amorphous SiO2 surface carrying 4.1 × 10¹⁴ OH/cm², band of the Si-O stretch of O bonded to Hf and Si (mixed with the antisymmetric Hf-O stretch of O bonded to Hf and Si; the 3rd highest in wavenumber of 3 such; one mode per cell) at the reacting site after the step O-H* + (O)2HfCl2* → (O)3HfCl* + HCl (earlier: HfCl4 binds at O-H and loses Cl as HCl, then the grafted group loses Cl as HCl to another O-H), in-plane cell area of 1.5 nm²
functional: PBEsol
remark: not checked against measurements; one small patch, and a learned potential made the glass; the product may have lower forms
infrared intensity (per cell, field normal to the surface): 12 km/mol

m-ZrO2 (010) slab in vacuum (P21/c, 5 cation layers), without adsorbed species
functional: r2SCAN+rVV10
remark: not checked against measurements; it may have no barrier to the lower form; only metastable
spacing between cation layers 1 and 2 (counted from the face with the higher vacuum level): 2.410 Å
spacing between cation layers 2 and 3 (counted from the face with the higher vacuum level): 2.661 Å
spacing between cation layers 3 and 4 (counted from the face with the higher vacuum level): 2.620 Å
spacing between cation layers 4 and 5 (counted from the face with the higher vacuum level): 2.626 Å

gas-phase reaction CdEt → Cd + Et
functional: ωB97M-V//PBE0-D3(BJ)
bond dissociation enthalpy at 298 K: 28.5 kJ/mol
Gibbs energy of reaction at 298 K and 1 bar: -5 kJ/mol
Gibbs energy of reaction at 500 K and 1 bar: -28 kJ/mol
Gibbs energy of reaction at 700 K and 1 bar: -51 kJ/mol

interfacial F in the Rh(111)/N-TiN(111) coincidence interface (N-terminated TiN), solute occupying an Rh site 1.0 Å from the interface plane, one per 1.00 nm², surface cells matched 16:13, rotated by 13.9°, TiN strained -0.4% and -0.4%
functional: r2SCAN
remark: not checked against measurements; an idealized interface, with no sites tried inside the TiN; a lower, rearranged form isn't counted
segregation energy from a substitutional site in bulk Rh (negative if bound): -1.03 eV

4H-SiC (P63mc), N_i–Ti_Si, 4H polytype, charge -1, Cs symmetry, local vibrational mode: the 4th highest of 4, in a phonon gap
functional: r2SCAN
share of the mode's kinetic energy (on a C 1.38 Å from the defect's N): 0.24
share of the mode's kinetic energy (on a nearby C): 0.14
share of the mode's kinetic energy (on the defect's N): 0.13
share of the mode's kinetic energy (on a Ti 1.82 Å from the defect's N): 0.09
share of the mode's kinetic energy (on a nearby Si, the higher in share of 2 such): 0.05
share of the mode's kinetic energy (on a nearby Si, the lower in share of 2 such): 0.05

gas-phase reaction Hf(nBu)Cl3 → HfHCl3 + C4H8, C4H8: 1-butene
functional: r2SCAN-D4//PBE0-D3(BJ)
remark: not checked against measurements
reaction enthalpy at 298 K: 137.2 kJ/mol

ZrO2:(Ga,Nb) in the polar Pca2₁ phase, on 3.12% and 3.12% of cation sites respectively, stress-free, single Zr30GaNbO64 special quasirandom structure, collective polarization reversal through the nonpolar tetragonal intermediate
functional: r2SCAN
remark: not checked against measurements
switching barrier: 25.2 meV per formula unit
energy of the reversed state relative to the start, with the dopants left in place: 0.0 meV per formula unit
spontaneous polarization (half the charge switched along c): 48.8 μC/cm²

amorphous Al2O3 with 7.2 OH per nm², reaction OctPO3H2 → C8H18O3P* + H* (by O-H scission; OctPO3H2 = octylphosphonic acid), 2.22 nm² cell
functional: r2SCAN+rVV10
remark: this method missed its lab check on barriers; includes a surface proton's move; one patch of a glass that a learned potential made; other bonds change too; the slab has a lower form
activation barrier (from the adsorbed state): 0.68 eV

wurtzite GaN (P63mc), point defect Mn_Ga, charge 0, spin 2, about C3v symmetry, nucleus: Ga with 4 N at 1.95 to 1.96 Å, 3.17 Å from the atom with the most spin, mean of 3 alike
functional: HSE06
remark: the isotropic part lacks core polarization
isotropic ⁶⁹Ga hyperfine coupling a: 6.54 MHz
axial ⁶⁹Ga hyperfine coupling b (A∥ = a + 2b): 0.56 MHz

reaction Nb(SiH3)F4(g) → NbF4(g) + SiH3(g)
functional: PBE0-D3(BJ)//ωB97X-D3(BJ)
remark: not checked against measurements
bond dissociation energy at 0 K: 1.73 eV

dissociation of adsorbed HBr into adsorbed Br and H on Mo(321)
functional: rev-vdW-DF2
remark: this method missed its lab check; the saddle is mainly another motion than the bond's breaking
activation barrier from the adsorbed reactant: 0.11 eV
energy of the transition state relative to the gas-phase reactant: -0.49 eV

clean, 2×1-reconstructed (001) face of silicon, band of the antisymmetric Ge-H stretch of GeH3 bonded to Ge (2 modes per cell) at the reacting site after the step GeH4(g) → GeH3* + H* (at neighbouring atoms of two dimers in one row (bare Ge and bare Ge)), in-plane cell area of 2.4 nm²
functional: rev-vdW-DF2
remark: the product may have lower forms
mean length of the stretching bonds: 1.540 Å

Rh6ScP4 (P-6), r²SCAN geometry
functional: PBEsol + Boltzmann transport with a constant mean free path
remark: not checked against measurements
transverse orbital magnetoresistance Δρ/ρ (averaged over three axes, with field times mean free path at 100 T nm): 1.1 %
transverse orbital magnetoresistance Δρ/ρ (averaged over three axes, with field times mean free path at 1000 T nm): 31 %
longitudinal orbital magnetoresistance Δρ/ρ (averaged over three axes, with field times mean free path at 100 T nm): 0.43 %
longitudinal orbital magnetoresistance Δρ/ρ (averaged over three axes, with field times mean free path at 1000 T nm): 11 %

Ru (P63/mmc), solute Ag on the (0001) surface, unreconstructed, with the B step (close-packed, with a triangular microfacet), on the vicinal (01-19) surface with terraces 10.5 Å wide on average, between A and B steps in turn, one Ag per 8.1 Å of step, with Ag as an adatom on the terrace, in an hcp hollow
functional: PBEsol
height above the unrelaxed terrace: 2.15 Å
shortest Ag-Ru distance: 2.70 Å

W-substituted beta-Ga2O3 (C2/m, Ga-site fraction 1.67%, dopant concentration 6.3×10²⁰ cm⁻³), periodically repeated neutral dopants, site with 6 O neighbors and point symmetry m, r2SCAN lattice constants of the pristine host, no SOC
functional: LAK on r2SCAN geometries
remark: not checked against measurements; dopant states pin the Fermi level, so the carrier count is an estimate
magnetic moment per dopant: 2.92 μB
magnetic moment on W: 2.26 μB
magnetic moment on W's neighbors: 0.12 μB

the gas-phase reaction Nb(O)Et3 → Nb(O)Et2 + Et
functional: ωB97M-V//PBE0-D3(BJ)
remark: not checked against measurements
bond dissociation enthalpy at 298 K: 254.8 kJ/mol
Gibbs energy of reaction at 298 K and 1 bar: 208 kJ/mol
Gibbs energy of reaction at 500 K and 1 bar: 173 kJ/mol
Gibbs energy of reaction at 700 K and 1 bar: 139 kJ/mol

gaseous TiF4(PH3), name: tetrafluoro(phosphine)titanium
functional: ωB97M-V//ωB97X-D3(BJ)
Ti 3d share of the extra electron's orbital in the fragmented anion: 73 %
F 2p share of the extra electron's orbital in the fragmented anion: 14 %
share of the extra electron's orbital in the fragmented anion that lies outside the free atoms' occupied shells: 10 %
root-mean-square radius of the extra electron's orbital in the fragmented anion: 1.1 Å

TiSi2 (Fddd), (111) surface, outer planes as cut: Si/Si/Ti/Ti at depths of 0.0/0.9/1.3/2.2 Å, axes: 4.8 × 8.3 × 8.5 Å
functional: optB88-vdW//rev-vdW-DF2
remark: not checked against measurements
work function: 4.66 eV
experimental value: TiSi2 (Fddd): work function = 3.95 eV

non-crystalline HfO2 carrying 6.7 OH per nm² of surface, surface O atom (bonded to 3 Hf; 3.9 Å below the adsorbate-free surface's top heavy atom) beside reacted F2 (split into 2 × F (on Hf)), θ = 0.84 nm⁻²
functional: r2SCAN on r2SCAN+rVV10 geometries
remark: one small patch, and a learned potential made the glass; other products may be lower
Bader charge of O (ground state): -1.27 e
Bader charge of O (with the core hole, counting its charge): -0.78 e

gaseous ZnMe(NEtMe), name: (ethylmethylamido)(methyl)zinc
functional: ωB97X-D3(BJ)
Zn-C distance (center to ligand): 1.931 Å
Zn-N distance: 1.820 Å
C-Zn-N angle: 179 degrees

wurtzite Zn0.67Mg0.33O with La on 12.5% of the cation sites and compensating vacancies on 6.25% of the cation sites, stress-free, one quasi-random Zn23Mg16La6O48 cell, single domain
functional: r2SCAN
remark: not checked against measurements
elastic constant C11: 149 GPa
elastic constant C12: 86 GPa
elastic constant C13: 76 GPa
elastic constant C33: 155 GPa
elastic constant C44: 36 GPa

acetic acid (CH3COOH) on pristine In0.5Ga0.5As(110), molecularly adsorbed at 0.69 per nm²
functional: r2SCAN+rVV10
remark: this method missed its lab check; the alloy is an ordered stand-in
adsorption energy (negative if bound): -1.06 eV

layered hexagonal (held flat) AlN with Mg on 16.7% of the cation sites and Ta on 8.33% of the cation sites, clamped to the wurtzite phase's (0001) plane at -3% biaxial strain, one quasi-random Al36Mg8Ta4N48 cell
functional: PBEsol
remark: the same calculation in HSE06 missed its lab check
calculated band gap (counting any defect levels): 0.55 eV

Cu3SbSe4 (I-42m), r²SCAN geometry
functional: HSE06 + Boltzmann transport with a constant mean free path
remark: the same calculation in r2SCAN missed its lab check; its Fermi surface is small, so slight doping could change this greatly
ordinary weak-field Hall coefficient at 295 K (negative if electron-like) (field along a): -12.2 ×10⁻¹⁰ m³/C
ordinary weak-field Hall coefficient at 295 K (negative if electron-like) (field along c): -126 ×10⁻¹⁰ m³/C
ordinary weak-field Hall coefficient at 295 K (negative if electron-like) (averaged over directions): -50.3 ×10⁻¹⁰ m³/C

two-atom system of uncharged Zr and Hg in free space, lowest electronic state found, interaction energy divided by the bare nuclear Coulomb repulsion
functional: scalar-relativistic r2SCAN
remark: not checked against measurements
screening function (0.8 Å apart): 0.0123
screening function (0.9 Å apart): 0.00841
screening function (1 Å apart): 0.00583

R3m-phase InGaZnO4 doped on the Zn site at Si/(Si + Zn) = 25 at.% (3.1×10²¹ Si atoms/cm³), crystal with separate Ga and Zn layers, neutral dopants in a periodic supercell, undoped r2SCAN lattice parameters, without SOC
functional: HSE06 on r2SCAN geometries
remark: not checked against measurements
Fermi level above the conduction band edge (undoped host with as many electrons in jellium): 2.959 eV

beta-Si3N4, point defect Ti_Si, overall spin moment 1 μB when the defect charge is -1, 2 μB when it is -2
functional: DD-r2SCAN
remark: such values missed their lab check
vertical emission energy if radiative (electron capture at charge -1): 0.27 eV
vertical photoionization energy (electron release from charge -2): 1.87 eV
vertical emission energy if radiative (hole capture at charge -2): 5.09 eV
vertical photoionization energy (hole release from charge -1): 6.69 eV

amorphous Ga-Zn oxide (Ga:Zn = 2:1), O atom (bonded to 2 Ga and 2 Zn; to 2 Ga and 1 Zn without the defect; 3.42 Å from the defect) at an O vacancy holding one H (charge +1; as H on metal; the missing O was bonded to 3 Ga; nearest metals Ga at 1.9 Å, Ga at 2.4 Å, Ga at 2.6 Å, Ga at 3.0 Å and Zn at 3.3 Å)
functional: r2SCAN
remark: such values missed their lab check; a learned potential made the glass; includes a lasting rearrangement of the glass
quadrupole coupling C_Q of ¹⁷O: 4.30 MHz
field-gradient asymmetry η: 0.49

Al(C2H5)3 adsorbed on Al-terminated RuAl(100) precovered with 2.5 acac per nm², 1.61 nm² cell, acac: acetylacetonate
functional: rev-vdW-DF2
remark: this method missed its lab check on clean surfaces
adsorption energy (negative if bound): -1.17 eV

ferroelectric TaLiO3, point defect Ga_Ta
functional: r2SCAN
unpaired electrons (charge +4): 0.0
unpaired electrons (charge +3): 1
unpaired electrons (charge -2): 0.0
local moment on the Ga atom (charge +3, in its PAW sphere): 0.00 μB

bond cleavage in Ta(NH)Br* yielding Ta(NH)* + Br* on ε-TaN(10-11) terminated by N atoms
functional: optB88-vdW//rev-vdW-DF2
remark: the same calculation in rev-vdW-DF2 missed its lab check
activation barrier from the adsorbed reactant: 0.45 eV

V_O defect in the interface region of Al2O3 on GaN(0001), interface 1: amorphous Al2O3 on the (0001) Ga-terminated face of GaN, site 0.8 Å into the Al2O3, bonded to 2 Al + 1 Ga
functional: HISS
remark: one site in one model; a lower structure may be missing; the same calculation in HSE06 missed its lab check
effective correlation energy U (charge +1): -0.37 eV